First-principles data

We ran PBEsol+U on CrGaNb2O8 [No. 12] (remark: doubtful) and found that its effective mass of electrons is 3.13 m_e.
We ran r²SCAN+D3(BJ) on Li2BeSnSe4 [No. 82] (remark: doubtful) and found that its effective mass of electrons is 0.36 m_e.